Calculated properties

When TiCr2H6 (Immm) is calculated with DFT-r2SCAN, the ΔE$_f$ is -0.2 eV/atom.
We ran r2SCAN+rVV10 on Hg$_2$CdZnTe$_4$ (I$\bar{4}$2m) and found that its ΔE$_f$ is -0.3 eV/atom.
When Lu3RhPd2Ga3 (P-62m) is calculated with DFT-r2SCAN, the ΔE$_f$ is -0.9 eV/atom.
We ran vdW-DF3-opt2 on defect chalcopyrite CdGa2S4 (I-4) and found that its ΔE$_f$ is -0.7 eV/atom.
When MnNi3 (I4/mmm) is calculated with DFT-r2SCAN, the ΔE$_f$ is -0.1 eV/atom.
We ran DFT-r2SCAN on Zr$_5$Pb$_3$Sn (P6$_3$/mcm) and found that its ΔE$_f$ is -0.5 eV/atom.
When MnV4N5 (Cmcm) is calculated with DFT-r2SCAN, the ΔE$_f$ is -1.1 eV/atom.
We ran r2SCAN+rVV10 on IrSBr$_5$ (Cc) and found that its ΔE$_f$ is -0.3 eV/atom.
When Ag2AuIn5Bi (P3m1) is calculated with DFT-r2SCAN, the ΔE$_f$ is -0.1 eV/atom.
When Cr$_3$F$_7$ (P$\bar{1}$) is calculated with r2SCAN+U, the ΔE$_f$ is -2.8 eV/atom.
When CsNiCrBr$_6$ (F$\bar{4}$3m) is calculated with r2SCAN+U, the ΔE$_f$ is -0.9 eV/atom.
When CsFe$_2$Zn$_2$As$_3$ (P4mm) is calculated with DFT-r2SCAN, the ΔE$_f$ is -0.3 eV/atom.
When Ag2ThF6 (P-62m) is calculated with r2SCAN+rVV10, the ΔE$_f$ is -3.0 eV/atom.
When PtIn$_6$Ge$_2$O$_9$ (Fm$\bar{3}$m) is calculated with DFT-r2SCAN, the ΔE$_f$ is -1.6 eV/atom.
When ZnMoCl4 (C2/m) is calculated with r2SCAN+U+rVV10, the ΔE$_f$ is -1.1 eV/atom.
We ran DFT-r2SCAN on FeCrO$_3$ (Pnma) and found that its ΔE$_f$ is -2.0 eV/atom.